Formula & Case & Functional & Remark & ¹⁷O NMR quadrupolar coupling parameter C_Q [MHz] \\
\hline
amorphous InGaZnO4 of low density (5.24 g/cm³) & O atom (bonded to 1 In, 2 Ga and 1 Zn at 1.87 to 2.37 Å), defect-free, quenched sample 6 & r2SCAN with semicore states & such values missed their lab check; a learned potential made the glass; the sign means little, as η is near 1 & 2.73 \\